Computed values

Within r²SCAN, W5Sn [Cmmm] is found to have a formation energy from the elements of 0.35 eV/atom. Within TM, Cl3 K1 Ti1 [P6_3/mmc, #194] is found to have a formation energy from the elements of -1.79 eV/atom. Within MACE-MPA-0 (machine-learned potential), Co3CuAl4 [P4/mmm] (+1.2% uniaxial strain along [100]) is found to have a volume of 12.0 Å^3/atom. Ca1 Cd3 O4 [Cmmm, #65] (+1% equibiaxial strain in (001), other strain components zero) was studied in HSE, where its average nearest-neighbor distance equals 2.382 angstrom, its smallest first-neighbour distance of cadmium equals 2.383 angstrom and its longest Cd bond length in the first coordination shell equals 2.390 angstrom.